compound & symmetry & case & method & remark & result & experiment \\
\hline
GeSnSi4N8 & Pm & - & DFT-PBE & - & volume per atom 12 Å³/atom & - \\
ordered MgSn$_{0.5}$Ge$_{0.5}$O$_{3}$ & R3 & indium-for-germanium substitution (InGe), 1 in 4 & DFT-PBEsol & - & substitution energy E$_{sub}$ 3.0 eV & - \\
cubic gallium arsenide & - & - & HSE06@PBE & - & calculated direct band gap 0.775 eV & band gap = 1.4 eV (zincblende) \\
(1 1 0) beta-nickel monoaluminide surface & - & 6.1 Å film & DFT-PBE & - & surface energy per unit area 1.6 J m-2 & - \\
hexagonal La2O2S & P-3m1 & (10-11) surface, 9.3 Å film & DFT-r2SCAN & - & calculated energy band gap 3.3 eV & - \\
ordered KTa$_{0.5}$Nb$_{0.5}$O$_{3}$ & P4mm & - & vdW-DF2 & doubtful: it includes the strain energy of another functional's geometry & formation energy per atom -3.0 eV per atom & - \\
Ge$_{9}$Sn$_{2}$C & Cm & - & PBE+D3 & doubtful: it includes the strain energy of another functional's geometry & mixing energy relative to Ge$_{3}$Sn and Ge$_{3}$C in the P3m1 structure -12.61 meV per atom & - \\
molybdenum disulfide & - & 2D sheet & DFT-PBE & - & electron affinity χ 4.3 eV & - \\
Ag2PbSiS4 & Aem2 & - & DFT-PBEsol & - & ρ 5.321 g/cm3; mean NN distance 2.302 Å; a-axis lattice constant 6.970 Å; cell length b 7.224 Å; c-axis length 14.36 Å; mean separation ⟨d⟩ between silicon and its 4 closest neighbors 2.161 Å & - \\
SnGe3Si8 & P3m1 & neutral Ge vacancy (site 3 of 3), 36-atom cell, from the pure elements & DFT-PBE & - & formation energy 3.1 eV & - \\
(0 0 1) monoclinic lanthanum tantalate surface & - & 11.5 Å film & SevenNet-0 (machine-learned potential) & - & surface energy per unit area 0.8 J m-2 & - \\
(11$\bar{2}$0) ordered Mg$_{0.5}$Cd$_{0.5}$Te surface & P3m1 & 6.8 Å film & DFT-PBE & doubtful: it includes the strain energy of another functional's geometry & surface energy per unit area 0.3 J m-2 & - \\
(1 0 0) aluminum tantalate surface & C2/m & 17.4 Å film & DFT-PBEsol & - & electron affinity χ 3.9 eV & - \\
TiTaCN & R3m & - & DFT-r2SCAN & - & formation energy per atom -1.3 eV per atom & - \\
ordered Mg$_{0.5}$Cd$_{0.5}$I$_{2}$ & P2$_{1}$/m & - & PBE+D3 & - & calculated energy band gap 2.4 eV & - \\
ordered Sc$_{0.6}$Ga$_{0.4}$N & C2/m & - & PET-OMAD-S+D3(BJ) (machine-learned potential) & - & lowest zone-center optical phonon frequency (negative if imaginary) 132.1 cm-1 & - \\
Ba$_{2}$SrTi$_{3}$O$_{9}$ & Pm & neutral titanium vacancy (VTi) (site 2 of 2), 30-atom cell, from the pure elements & DFT-PBEsol & doubtful: it relaxed to a cell whose proportions differ from the given one's by over 8% & formation energy 14.9 eV & - \\
(1 1 0) copper monotelluride surface & Fm$\bar{3}$m & 5.7 Å film & PBE+D3(BJ) & - & surface energy per unit area 1.0 J m-2 & - \\
(1 0 0) rutile germanium dioxide surface & - & 6.6 Å film & HSE06@PBE & - & E$_{vac}$ − E$_{VBM}$ 9.8 eV & - \\
1:2 ordered perovskite barium magnesium niobate & - & titanium-for-niobium substitution (TiNb), 25% Ti & DFT-r2SCAN & doubtful: the cells may be in different spin or electronic states, so their differences needn't come from the stated change & net μ$_{spin}$ per cell 0.947 μB; highest spin moment of any atom 0.127 μB & - \\
antiperovskite Fe$_{3}$PdN & - & - & DFT-PBEsol & - & a-axis lattice constant 3.799 Å & a = 3.866 Å (perovskite-like, M on 1a corner site) \\
H$_{2}$NiO$_{2}$ & P$\bar{3}$m1 & - & rev-vdW-DF2 & - & net magnetic moment μ 0.4 μB/atom & - \\
ordered Al$_{0.25}$Ga$_{0.75}$As$_{0.75}$P$_{0.25}$ & R3m & - & DFT-PBE & - & mixing energy relative to AlGa$_{3}$P$_{4}$ and AlGa$_{3}$As$_{4}$ in the P$\bar{4}$3m structure 5.848 meV per atom & - \\
SnSiGe2 & P3m1 & neutral Ge-on-Si antisite (site 3 of 3), 36-atom cell & DFT (LDA) & - & calculated ε(lowest unoccupied) − ε(highest occupied) 0.000 eV & - \\